monoclinic hafnium dioxide, Fe substituting for Hf, charge +1, spin 5/2, about C1 symmetry, nucleus: O with 1 Fe at 1.87 Å and 2 Hf at 2.09 to 2.10 Å, 1.87 Å from the atom with the most spin; r²SCAN on HSE06 geometries; quadrupole coupling eQVzz/h of ¹⁷O: -4.72 MHz; net spin on the atom (in its Voronoi cell): 0.049 electrons
alpha-Al2O3 (space group R-3c), As on O's site, charge 0, spin 1/2, about C2 symmetry, nucleus: O with 4 Al at 1.88 to 1.98 Å, 2.77 Å from the atom with the most spin, mean of 2 alike; r²SCAN on HSE06 geometries; quadrupole coupling eQVzz/h of ¹⁷O: 1.94 MHz; net spin on the atom (in its Voronoi cell): 0.071 electrons
quartz (silicon dioxide) (space group #154), interstitial C, charge +1, spin 1/2, about C1 symmetry, nucleus: O with 2 Si at 1.58 to 1.63 Å, 3.57 Å from the atom with the most spin; r²SCAN on HSE06 geometries (remark: a lower, rearranged state exists); quadrupole coupling eQVzz/h of ¹⁷O: -4.98 MHz; net spin on the atom (in its Voronoi cell): 0.028 electrons